Calculations on an O vacancy with extra NH, near the a-HfO2/a-SiO2 interface (1.2 Å from interface 1 on the amorphous HfO2 side) with DFT-HSE06 (remark: one site in one model; a metastable level; its depth differs with its charge; this method missed its lab check) yield a +1/0 trap level above the valence band edge of amorphous HfO2 of 0.98 eV.